Task: estimate the ωB97X-D3(BJ) result for gaseous TaF4(SMe)⁻ (doublet, anion of: tetrafluoro(methanethiolato)tantalum).
Answer: maximum F-Ta-S angle 112 °